r2SCAN predicts that Sr5Pt2In (I4/mcm) has a lightness (L*) of 78, an a* coordinate in CIELAB color space of -2, a yellowness (b*) of 4 and a chroma C* of 4.